Computed values

When Cd substituting for Ga at the Ga core of a 30° Shockley partial in cubic GaAs in No. 216 (Burgers vector 1/6⟨112⟩, line along ⟨110⟩, glide plane (111), core structure: glide set, with its core atoms paired along the line, one defect per 16.0 Å of line) is calculated with HSE06 on r2SCAN geometries (remark: the same calculation in r2SCAN missed its lab check in Si; includes the potential of a charged line, which depends on the cell), the defect–dislocation interaction energy at EF = Eg/2 above the VBM, attraction counted as positive, charge +1 at the core and -1 in bulk is 0.39 eV and the binding energy to the dislocation in charge state -1 (positive = attractive) is 0.22 eV.
When In on Si's site at the Si core of the 90° Shockley partial in SiC in F-43m (Burgers vector 1/6⟨112⟩, line along ⟨110⟩, glide plane (111), core structure: glide set, with the double-period reconstruction, one defect per 12.3 Å of line) is calculated with r²SCAN (remark: this method missed its lab check in Si), the defect–dislocation binding energy at EF = EV + 0.52 eV, positive for attraction is 1.78 eV and the defect–dislocation binding energy at EF = EV + 1.72 eV, positive for attraction is 1.21 eV.